DFT results

Crystal  Space group  Theory  E_form [eV per atom]
hexagonal LaPd2Cd3  P6/mmm  PBEsol  -0.49
orthorhombic PbCeTeO6  P2_12_12_1  PBEsol  -1.86
trigonal KCu3S2  P-3m1  r²SCAN+rVV10  -0.56
carbon dioxide-V  -  HSE06  -0.93
orthorhombic DyAlB4  Cmmm  r2SCAN  -0.55
MgIn2GeN4  I-4  r²SCAN+rVV10  -0.43
InAlO3  R-3  HSE06  -2.33
Nb2FeCoSnSb  R3m  r²SCAN+rVV10  -0.29